DFT results

GaAl3N4 (Pmn21), (010) surface | r2SCAN | γ_surf: 2.17 J/m2
Zr6ON2 (Pnnm), (102) surface | r2SCAN | γ_surf: 2.02 J/m2
K₄Zn₇Sn₆Sb₁₀ (R3m), (404̄1) slab | r2SCAN (remark: may be polar) | γ_surf: 0.43 J/m2
Sc₂Tc₃Ru (P6₃/mmc), (202̄1) slab | r2SCAN | γ_surf: 2.45 J/m2